Calculated properties

When tetragonal Ga2Mo5Hf (P-4m2, tetragonal) is calculated with r²SCAN, the density of states N(E) averaged over approximately E_F ± 0.2 eV is 0.544 states/eV per atom.
When LuPt2Si2 (I4/mmm) is calculated with r²SCAN, the density of states N(E) averaged over approximately E_F ± 0.2 eV is 0.512 states/eV per atom.